DFT results

compound & space group & method & ρ_calc [g/cm3] & decomposition energy ΔE_d (compound minus competing phases) [meV/atom] & E_coh [eV per atom] & N(E_F) [per eV per atom] \\
\hline
LaO & P-3m1 & r2SCAN+rVV10 & 6.97 & 74 & 6.60 & 0.28 \\